{"formula": "AuCrF7", "sg": "P-1", "xc": "r2SCAN+U+rVV10", "formation energy per atom [eV per atom]": -1.9}
{"formula": "KLiTl3Lu3Cd3ZnMn2S13", "sg": "P3m1", "xc": "r2SCAN", "formation energy per atom [eV per atom]": -1.3}
{"formula": "Pb2ScSbO6", "sg": "R3", "xc": "r2SCAN", "formation energy per atom [eV per atom]": -2.1}
{"formula": "Co2SnO5", "sg": "P21/c", "case": "no spin", "xc": "r2SCAN+U+rVV10", "formation energy per atom [eV per atom]": -1.4}
{"formula": "BaPd3Si5", "sg": "P63mc", "xc": "r2SCAN", "formation energy per atom [eV per atom]": -0.4}
{"formula": "Tl2HgO2", "sg": "C2/m", "xc": "r2SCANh", "formation energy per atom [eV per atom]": -0.5}
{"formula": "Al2C", "sg": "R-3m", "xc": "r2SCAN", "formation energy per atom [eV per atom]": 0.0}
{"formula": "Hg3Bi2P4", "sg": "F222", "xc": "r2SCAN+rVV10", "formation energy per atom [eV per atom]": 0.1}
{"formula": "Co2Al2S5", "sg": "Pc", "xc": "r2SCAN+rVV10", "formation energy per atom [eV per atom]": -0.9}
{"formula": "Ni3Ga2Ge", "sg": "Imma", "xc": "r2SCAN", "formation energy per atom [eV per atom]": -0.4}
{"formula": "Tc4Os3Al", "sg": "Pmm2", "xc": "r2SCAN", "formation energy per atom [eV per atom]": -0.1}
{"formula": "Ni2HfO4", "sg": "P2/c", "xc": "r2SCAN+U", "formation energy per atom [eV per atom]": -2.3}
{"formula": "Co3Sn3As4", "sg": "C2/c", "xc": "r2SCAN+rVV10", "formation energy per atom [eV per atom]": -0.1}
{"formula": "AlC3N5", "sg": "Pmmn", "xc": "r2SCAN+rVV10", "formation energy per atom [eV per atom]": -0.3}
{"formula": "InGeO", "sg": "P21/m", "xc": "r2SCAN", "formation energy per atom [eV per atom]": -1.0}
{"formula": "Ga7Ge2", "sg": "Fmm2", "xc": "r2SCAN", "formation energy per atom [eV per atom]": 0.0}
{"formula": "CaLaThB3N6", "sg": "P-1", "xc": "r2SCAN+rVV10", "formation energy per atom [eV per atom]": -1.6}
{"formula": "Nb4Mn8Sn3Ge", "sg": "Pm-3m", "xc": "r2SCAN", "formation energy per atom [eV per atom]": -0.1}
{"formula": "ScTi3O6", "sg": "P21/m", "xc": "r2SCAN+U", "formation energy per atom [eV per atom]": -3.4}
{"formula": "PbF4", "sg": "I4/mmm", "observed": "formation enthalpy = -225.1 kcal/mol (single crystal, 298 K)", "xc": "r2SCAN", "formation energy per atom [eV per atom]": -2.0}
{"formula": "Cu2VO3", "sg": "Amm2", "xc": "r2SCAN+U", "formation energy per atom [eV per atom]": -1.4}
{"formula": "SmAlSF4", "sg": "P-1", "xc": "r2SCAN+rVV10", "formation energy per atom [eV per atom]": -3.6}
{"formula": "Li2IrTeSe5", "sg": "P1", "xc": "r2SCAN", "formation energy per atom [eV per atom]": -0.5}
{"formula": "Ti2CO2", "sg": "Pmn21", "xc": "r2SCAN+rVV10", "formation energy per atom [eV per atom]": -2.4}